Simulation summary

formula; space group; system; theory; calculated band gap [eV]; experiment
C2N2O3; Pnma; -; HSE06+D3(BJ); 4.3; -
plutonium(III) fluoride; P6_3/mmc; uniaxial strain ε = +1.6% along [11-20]; HSE06; 3.7; -
Sc2Pt8Bi intermetallic; P4/mmm; -; PBEsol; 0.0; -
Ga2TeSe2; P1; (001) biaxial strain, ε = +2.4%; HSE06; 2.0; -
Au2Pb3 intermetallic; P6_3/mmc; (0001) biaxial strain, ε = +0.5%; MS-PBEl; 0.0; -
SnPbZnMgTe4; P2/m; -; BEEF-vdW; 0.0; -
HfPdCu intermetallic; I4mm; -; MVS; 0.0; -
HfSTe; R-3m; -; HSE06; 0.3; -
Hg2Pb3SnS6 (mercury lead tin sulfide); P3m1; -; HSE06; 0.4; -
germanium(II) selenide; P6_3/mmc; (10-10) biaxial strain, ε = -1.2%; HSE06; 0.0; unstrained GeSe (orthorhombic distorted rocksalt, Pnma): band gap = 1.1 eV
Na3BiSe4; C2/m; on the lattice of Ag3BiSe4; HSE06; 0.0; -
ScTaPt4Ga2 intermetallic; P-6m2; at 3 gigapascals; HSE12s+SOC; 0.0; -
Zr3W2 intermetallic; I4/mmm; uniaxially strained by +1.6% along [001], zero transverse strain; HSE06; 0.0; -
Ag4InGa intermetallic; Cmcm; -; PBEsol; 0.0; -
Pt2Si3; P-4c2; -; LDA; 0.0; -
MoWPt4 intermetallic; C2/m; -; r²SCAN; 0.0; -